DFT results

At the PBEsol on rescaled RPBE geometries level, Br trapped at a vacancy in Co (space group Fm-3m) (ferromagnetic, vacancies in equilibrium, under 1 bar of Br2, if no compound forms) (remark: not checked against measurements) shows a log10 of the solubility in Br atoms per host atom (100 °C) of -36.4, a log10 of the solubility in Br atoms per host atom (400 °C) of -21.9 and a log10 of the solubility in Br atoms per host atom (800 °C) of -15.1.